{"compound": "OH-bearing amorphous InGaZnO4 in reconstructed form, with HCl added at 3.4 per nm²", "system": "recoil ejection of ZnCl from the surface, centre-of-mass kick of 5.227 eV on ZnCl along the outward normal, anchored by 2 Zn-O bonds, Zn 1.08 Å under the highest atom, 1.16 nm² cell, 0 K, one trajectory, fragment defined as the kicked atoms plus attached ligands, excluding any that came off", "method": "r2SCAN molecular dynamics", "remark": "may be off, as the trajectory didn't conserve energy well; a learned potential made the glass", "kinetic energy of the departing fragment along the surface normal at t = 16.3 fs [eV]": 4.64, "kinetic energy of the departing fragment along the surface normal at t = 34.3 fs [eV]": 3.42, "kinetic energy of the departing fragment along the surface normal at t = 56.8 fs [eV]": 2.03, "kinetic energy of the departing fragment along the surface normal at t = 85.3 fs [eV]": 1.34, "kinetic energy of the departing fragment along the surface normal at t = 121.3 fs [eV]": 0.69, "kinetic energy of the departing fragment along the surface normal at t = 167.8 fs [eV]": 0.41}
{"compound": "nitrogen-containing SiO2 on the ±(0001) surfaces of 4H-SiC", "system": "Si atom (bonded to 3 O at 1.62 to 1.64 Å and 1 C at 1.96 Å; 1.0 Å from the defect's centre; 1.4 Å into the amorphous SiO2 from the interface at the C face (000-1) of 4H-SiC) at an O vacancy (charge 0; 0.6 Å into the amorphous SiO2 from the interface at the C face (000-1) of 4H-SiC) in a stack", "method": "PBEsol ΔSCF on HSE06 geometries", "remark": "atoms' shifts narrowly missed their lab check; one small model of the interface; a lower structure may be missing; the frozen core made Si's shifts 12% too large in test molecules; includes this model's interface dipole", "Si 2p core-level shift relative to the mean binding energy inside defect-free 4H-SiC [eV]": 2.07, "Si 2p core-level shift in the initial-state approximation, relative to the average for atoms inside the 4H-SiC in the absence of the defect [eV]": 1.16, "Si 2p final-state shift with respect to the mean line in the interior of pristine 4H-SiC [eV]": 0.91}
{"compound": "bare rutile SnO2(110)", "system": "ordered monolayer of the phosphonic acid C12H27O3P (R-PO(OH)2 → RPO3H* + H*, R = dodecyl, H* on a surface anion), 4.66 molecules per nm², 2 per cell", "method": "BEEF-vdW on rev-vdW-DF2 geometries", "remark": "this kind of calculation missed its lab check; sensitive to the slab's thickness; such changes were mostly too negative; not every molecule is bonded to the surface", "vacuum level shift ΔE_vac on coating, excluding band bending [eV]": -2.03}
{"compound": "OH-terminated α-cristobalite SiO2(101) with 4.9 single Si-OH groups per nm²", "system": "band of the Si-O stretch of OH bonded to Si (mixed with the motion of the slab's own bonds; 3 modes per cell) at the reacting site after the step Hf-O-H* + ZnEt2 → Hf-O-ZnEt* + C2H6 (earlier: HfCl4 binds at O-H and loses Cl as HCl, then H2O replaces the grafted group's Cl with OH, releasing HCl (three times)), 1.6 nm² surface cell", "method": "rev-vdW-DF2", "remark": "not checked against measurements; the product may have lower forms", "infrared intensity per cell for polarization perpendicular to the surface [km/mol]": 52}
{"compound": "HfO2 (hafnium dioxide)", "space_group": "Pca21, #29", "system": "Si-Sc pair (Si_Hf–Sc_Hf), charge -2, spin 1/2, about C1 symmetry, nucleus: Si with 3 O at 1.68 to 1.70 Å, part of the defect and with the most spin", "method": "r2SCAN on HSE06 geometries", "remark": "the electron may be partly the host's own", "Voronoi spin population of the atom [electrons]": 0.602}
{"compound": "gas-phase dissociative electron attachment e⁻ + AsH2(hmds) → AsH(hmds)⁻ + H", "system": "hmds: bis(trimethylsilyl)amido", "method": "ωB97M-V//ωB97X-D3(BJ)", "remark": "not checked against measurements", "thermodynamic energy threshold E_thr at 0 K [eV]": 1.50}
{"compound": "polar Pca2₁ Hf0.5Zr0.5O2 with cation-site fractions of 3.12% Sr and 3.12% W", "system": "unstressed, disorder represented by a single Hf15Zr15SrWO64 quasirandom cell", "method": "r2SCAN+rVV10", "mean static relative permittivity at constant strain": 24.1, "clamped static relative permittivity along a (long axis)": 21.0, "κ along b (static, fixed strain)": 26.0, "ε_c at fixed strain (static, polar axis)": 25.4}
{"compound": "alpha-aluminium oxide", "system": "Si-C pair (Si_Al–C_Al), charge +1, spin 1/2, about C3 symmetry, nucleus: Si with 6 O at 1.77 to 1.87 Å, part of the defect, 3.58 Å from the atom with the most spin", "method": "HSE06", "Voronoi spin population of the atom [electrons]": 0.000}
{"compound": "perovskite-type CaTiO3 with 1 W on the Ti sublattice and 1 vacancy on the Ca sublattice per 8 formula units", "system": "stress-free P1 structure, lowest-energy arrangement identified", "method": "PBEsol", "remark": "not checked against measurements", "lowest zone-center optical phonon frequency of the 39-atom cell without LO-TO splitting [1/cm]": 80, "frequency of the highest zone-center optical mode (39 atoms per cell, no LO/TO splitting) [1/cm]": 869}
{"compound": "unsupported AlN(100) film (NaCl structure, Fm-3m, 8 cation layers)", "system": "double-sided adsorption, 2 HF per side per (2×2) cell of 32 Å²", "method": "r2SCAN+rVV10", "remark": "not checked against measurements; it may have no barrier to the lower form; only metastable", "avg. cation Bader charge, cation layer no. 1 from surface, avg. of both faces [e]": 2.47, "avg. cation Bader charge, cation layer no. 2 from surface, avg. of both faces [e]": 2.47, "avg. cation Bader charge, cation layer no. 3 from surface, avg. of both faces [e]": 2.47, "avg. cation Bader charge, cation layer no. 4 from surface, avg. of both faces [e]": 2.47}
{"compound": "a-In-Zn-O (cation ratio In:Zn = 1:1)", "system": "O atom (neighbours In at 2.08 Å (which has 6 O), In at 2.11 Å (6 O), In at 2.16 Å (5 O)), no defects, quench #7, broadening = 1 eV, energy calibrated to expt. ZnO peak", "method": "r2SCAN with half a core hole", "remark": "such values missed their lab check; a learned potential made the glass", "O K-edge absorption threshold (taken at a cross-section of 0.25 Mb) [eV]": 530.81, "center of mass of the O K-edge XAS spectrum between 528 and 548 eV [eV]": 538.11, "O K-edge XAS peak position (1st of 5 peaks) [eV]": 532.6, "position of the 2nd of 5 oxygen K-edge absorption peaks [eV]": 534.0, "O K-edge XANES peak position (peak 3 of 5) [eV]": 536.2, "energy position of peak 4 of 5 in the O K-edge X-ray absorption near-edge structure [eV]": 539.3}
{"compound": "O-precovered Ru(0001) (0.25 ML, hcp sites, 2×2)", "system": "N atom (bonded to 2 C and Si) of intact adsorbed SiH3(NEt2), adsorption density 0.99 nm⁻²", "method": "RPBE ΔSCF on r2SCAN+rVV10 geometries", "remark": "its lab check passed, but had no case like this; at best metastable, as a reacted form is lower; the hole is probably overscreened in this small cell", "N 1s core-level binding energy (CLBE, Fermi-level reference, aligned to one measured peak) [eV]": 398.21}
{"compound": "orthorhombic lead zirconium oxide", "system": "substitutional Si impurity at the Pb site (Si_Pb), on the 4g position, coordinated by 4 O at 2.50 Å on average, in its most favourable growth limit, with μ_Si = -4.39 eV and μ_Pb = 0 eV relative to the elemental phases", "method": "r2SCAN with HSE06 band edges", "remark": "a lower state may be missing; not checked against measurements", "formation energy at the VBM for charge state +2 [eV]": -1.63, "formation energy at the VBM for charge state +1 [eV]": 1.73, "formation energy at the VBM for charge state 0 [eV]": 4.31, "formation energy at the VBM for charge state -1 [eV]": 8.32, "formation energy at the VBM for charge state -2 [eV]": 11.80, "formation energy (E_F = E_g/2) [eV]": 2.23}
{"compound": "one molybdenum adatom on a 1×1 commensurate palladium overlayer two atomic layers thick on W(110)", "method": "r2SCAN+rVV10", "remark": "the adatom is metastable, as it's lower once it enters or rearranges the surface; the added element's arrangement is assumed", "d_min(adatom–Pd) at the lowest-energy adsorption site [Å]": 2.34, "vertical distance above the outermost atom of the clean surface, at the minimum-energy site [Å]": 1.20, "q_Bader at the most stable adsorption site [e]": 0.90, "absolute Hirshfeld spin moment of the adatom at its most stable site [Bohr magnetons]": 1.33}
{"compound": "surface reaction C2H5(ads) + O(ads) → C2H4(ads) + OH(ads) on Ir(100)", "method": "r2SCAN+rVV10//rev-vdW-DF2", "remark": "not checked against measurements", "reaction energy with each species adsorbed separately [eV]": -0.71}
{"compound": "bare CoSi2(111), ending in a Si-Co-Si trilayer", "system": "ordered monolayer of the amine C10H6F17N (R-NH2 → RNH2*, R = 1H,1H,2H,2H-perfluorodecyl), 2.34 molecules per nm², 2 per cell", "method": "rev-vdW-DF2", "no. of gauche bonds in tails [per cell]": 0, "average number of bonds to the surface [per molecule]": 1, "mean bond length between adsorbate N and surface Si [Å]": 2.01}